Simulation summary

With r2SCAN+D3(BJ), we obtain for YScO3 (yttrium scandate) (R3c) an energy of formation of -3.89 eV per atom.